First-principles data

| formula | space group | system | theory | computed smallest direct gap [eV] |
|---|---|---|---|---|
| GeBi2Te4 | - | sheet, +2% biaxial strain in its plane | HSEsol | 0.804 |
| Sc2LuAl3O9 | Cmmm | - | DFT (PBE) | 2.000 |
| delafossite CuRhO2 | R-3m | +2.25% [0001]/[1-100] shear strain | r2SCAN meta-GGA | 1.469 |
| ordered Na0.5Li0.5Se | P63/mmc | - | HSEsol | 1.374 |